First-principles data

Ca2 O10 Si1 Sn1 Ti2 [C2, monoclinic], +1.5% biaxial strain parallel to (010) | rigid-ion Morse (force field) (remark: without LO-TO splitting) | top optical phonon 928 cm-1
Ag3 Hf2 Ti1 Zr6 [Cmmm, orthorhombic], +1.5% biaxial strain parallel to (001) | GGA-PBEsol (remark: without LO-TO splitting) | top optical phonon 210 cm-1
Ca2 Cd2 Te5 Zn1 [R3m, rhombohedral] | PET-OMat-S+D3(BJ) (machine-learned potential) (remark: without LO-TO splitting) | top optical phonon 237 cm-1
La3 Sb1 Te2 [Immm, orthorhombic] | HSE (remark: without LO-TO splitting) | top optical phonon 154 cm-1
GaB3N3P [R3m] | r²SCAN (remark: without LO-TO splitting) | top optical phonon 1183 cm-1
calcium chromate [I4₁/amd, tetragonal] | r²SCAN (remark: without LO-TO splitting) | top optical phonon 961 cm-1
Au1 Pd1 Sc1 Zn1 [F4̄3m, cubic] | HSE (remark: without LO-TO splitting) | top optical phonon 225 cm-1
CdHgZn2Se4 [P-42m], +1.5% shear strain between [110] and [001] | MACE-MPA-0 (machine-learned potential) (remark: without LO-TO splitting) | top optical phonon 184 cm-1
Li2 Mg1 Sn1 Te4 [P2/m, monoclinic] | GGA-PBEsol (remark: without LO-TO splitting) | top optical phonon 253 cm-1
Ba2 Si1 Zn1 [R3m, rhombohedral] | HSE (remark: without LO-TO splitting) | top optical phonon 276 cm-1
Co3 Cu1 [P4/mmm, tetragonal] | GGA-PBEsol (remark: without LO-TO splitting) | top optical phonon 268 cm-1
Cu2 O5 Zn3 [R3m, rhombohedral] | SevenNet-0 (machine-learned potential) (remark: without LO-TO splitting) | top optical phonon 478 cm-1
HfPtSi [F-43m] | LDA (remark: without LO-TO splitting) | top optical phonon 267 cm-1
CH3Cl [Cmc21], at 3 GPa | PET-OMat-S+D3(BJ) (machine-learned potential) (remark: without LO-TO splitting) | top optical phonon 3124 cm-1
Ir1 V7 [I4/mmm, tetragonal] | PET-OMat-S (machine-learned potential) (remark: without LO-TO splitting) | top optical phonon 303 cm-1
B19 MoRh [Pmma] | HSE (remark: without LO-TO splitting) | top optical phonon 226 cm-1